Compound & Space group & Case & Functional & Remark & log10 of the iodine solubility (atoms per host atom) at 100 °C & log10 of the iodine solubility (atoms per host atom) at 400 °C & log10 of the iodine solubility (atoms per host atom) at 800 °C \\
\hline
orthorhombic TiSi & Pnma, no. 62 & I interstitial (I$_{\mathrm{i}}$), I takes a site of Si and pushes that atom out, under 1 bar of I2, if no compound forms & PBEsol on rescaled r2SCAN geometries & not checked against measurements; the lowest interstitial has a host atom off its site, which may take a high barrier to reach; in the undisturbed crystal it would dissolve less, bind to vacancies much more strongly and perhaps move faster; the small cell strains the interstitial, raising its energy & -105.1 & -60.4 & -39.6 \\